Calculated properties

With DD-r²SCAN, we obtain for the (Y_Zr–F_O) defect complex in zircon-type ZrSiO4 (in its lowest form at each charge) (remark: the supercell may bias an open shell's anisotropy; not checked against measurements) a slope of the formation energy with tensile biaxial strain in the (001) plane (charge +1, Fermi level at the valence band top) of -195 meV/%, a slope of the formation energy with tensile strain under uniaxial stress along [100] (charge +1, Fermi level at the valence band top, minimum over orientations) of -102 meV/% and a slope of the formation energy with tensile strain under uniaxial stress along [100] (charge +1, Fermi level at the valence band top, maximum over orientations) of -84 meV/%.

With r2SCAN, we obtain for the (V_Sn–Ta_Sn) defect complex in rutile SnO2 (in its lowest form at each charge) (remark: the supercell may bias an open shell's anisotropy; not checked against measurements) a slope of the formation energy with tensile biaxial strain in the (001) plane (charge -2, Fermi level at the valence band top) of -157 meV/%, a slope of the formation energy with tensile strain under uniaxial stress along [100] (charge -2, Fermi level at the valence band top, minimum over orientations) of -43 meV/% and a slope of the formation energy with tensile strain under uniaxial stress along [100] (charge -2, Fermi level at the valence band top, maximum over orientations) of -20 meV/%.

With HSEsol, we obtain for the (Si_Al–Mg_Al) defect complex in corundum (Al2O3) (in its lowest form at each charge) (remark: the supercell may bias an open shell's anisotropy; not checked against measurements) a slope of the formation energy with tensile biaxial strain in the (001) plane (charge +1, Fermi level at the valence band top) of 5 meV/%, a slope of the formation energy with tensile strain under uniaxial stress along [100] (charge +1, Fermi level at the valence band top, minimum over orientations) of 0 meV/% and a slope of the formation energy with tensile strain under uniaxial stress along [100] (charge +1, Fermi level at the valence band top, maximum over orientations) of 5 meV/%.

With r2SCAN, we obtain for the (Zr_Hf–S_O) defect complex in monoclinic HfO2 (in its lowest form at each charge) (remark: the supercell may bias an open shell's anisotropy; not checked against measurements) a slope of the formation energy with tensile biaxial strain in the (001) plane (charge -1, Fermi level at the valence band top) of -319 meV/% and a slope of the formation energy with tensile strain under uniaxial stress along [100] (charge -1, Fermi level at the valence band top) of -70 meV/%.

Calculations on the Ni_Mg defect in MgO (in its lowest form at each charge) with r2SCAN (remark: the supercell may bias an open shell's anisotropy; not checked against measurements) yield a slope of the formation energy with tensile biaxial strain in the (001) plane (charge +1, Fermi level at the valence band top, minimum over orientations) of 3 meV/%, a slope of the formation energy with tensile biaxial strain in the (001) plane (charge +1, Fermi level at the valence band top, maximum over orientations) of 67 meV/%, a slope of the formation energy with tensile strain under uniaxial stress along [110] (charge +1, Fermi level at the valence band top, minimum over orientations) of 2 meV/% and a slope of the formation energy with tensile strain under uniaxial stress along [110] (charge +1, Fermi level at the valence band top, maximum over orientations) of 32 meV/%.

With HSE06, we obtain for the (F_O–Al_Zr) defect complex in HfZrO4 [Pc, No. 7] (an ordered alloy, in its lowest form at each charge) (remark: the supercell may bias an open shell's anisotropy; not checked against measurements) a slope of the formation energy with tensile biaxial strain in the (001) plane (charge -1, Fermi level at the valence band top) of 17 meV/% and a slope of the formation energy with tensile strain under uniaxial stress along [100] (charge -1, Fermi level at the valence band top) of 7 meV/%.

Calculations on the (Mg_Si–C_N) defect complex in beta-Si3N4 (in its lowest form at each charge) with r2SCAN (remark: the supercell may bias an open shell's anisotropy; not checked against measurements) yield a slope of the formation energy with tensile biaxial strain in the (001) plane (charge 0) of -372 meV/%, a slope of the formation energy with tensile strain under uniaxial stress along [100] (charge 0, minimum over orientations) of -152 meV/% and a slope of the formation energy with tensile strain under uniaxial stress along [100] (charge 0, maximum over orientations) of -43 meV/%.

With HSE06, we obtain for the (V_Ga–Hf_Ga) defect complex in β-Ga2O3 (in its lowest form at each charge) (remark: the supercell may bias an open shell's anisotropy; not checked against measurements) a slope of the formation energy with tensile biaxial strain in the (001) plane (charge 0) of -13 meV/% and a slope of the formation energy with tensile strain under uniaxial stress along [100] (charge 0) of -23 meV/%.

With HSEsol, we obtain for the (H_i–Na_Cu) defect complex in cuprite Cu2O (in its lowest form at each charge) (remark: the supercell may bias an open shell's anisotropy; not checked against measurements) a slope of the formation energy with tensile biaxial strain in the (001) plane (charge 0, minimum over orientations) of -34 meV/%, a slope of the formation energy with tensile biaxial strain in the (001) plane (charge 0, maximum over orientations) of 9 meV/%, a slope of the formation energy with tensile strain under uniaxial stress along [110] (charge 0, minimum over orientations) of -20 meV/% and a slope of the formation energy with tensile strain under uniaxial stress along [110] (charge 0, maximum over orientations) of 18 meV/%.

Calculations on the (N_O–N_O) defect complex in α-quartz SiO2 [P3221, No. 154] (in its lowest form at each charge) with DD-r²SCAN (remark: the supercell may bias an open shell's anisotropy; depends on the cell's size; not checked against measurements) yield a slope of the formation energy with tensile biaxial strain in the (001) plane (charge +1, Fermi level at the valence band top) of 162 meV/%, a slope of the formation energy with tensile strain under uniaxial stress along [100] (charge +1, Fermi level at the valence band top, minimum over orientations) of -1 meV/% and a slope of the formation energy with tensile strain under uniaxial stress along [100] (charge +1, Fermi level at the valence band top, maximum over orientations) of 156 meV/%.

Calculations on the (V_O–Si_Hf) defect complex in zircon-type HfSiO4 (in its lowest form at each charge) with HSE06 (remark: the supercell may bias an open shell's anisotropy; not checked against measurements) yield a slope of the formation energy with tensile biaxial strain in the (001) plane (charge -1, Fermi level at the valence band top) of 20 meV/%, a slope of the formation energy with tensile strain under uniaxial stress along [100] (charge -1, Fermi level at the valence band top, minimum over orientations) of -19 meV/% and a slope of the formation energy with tensile strain under uniaxial stress along [100] (charge -1, Fermi level at the valence band top, maximum over orientations) of 38 meV/%.

With HSE06, we obtain for the (N_O–Mg_In) defect complex in bixbyite In2O3 (in its lowest form at each charge) (remark: the supercell may bias an open shell's anisotropy; not checked against measurements) a slope of the formation energy with tensile biaxial strain in the (001) plane (charge +1, Fermi level at the valence band top, minimum over orientations) of -36 meV/%, a slope of the formation energy with tensile biaxial strain in the (001) plane (charge +1, Fermi level at the valence band top, maximum over orientations) of 62 meV/%, a slope of the formation energy with tensile strain under uniaxial stress along [110] (charge +1, Fermi level at the valence band top, minimum over orientations) of -17 meV/% and a slope of the formation energy with tensile strain under uniaxial stress along [110] (charge +1, Fermi level at the valence band top, maximum over orientations) of 59 meV/%.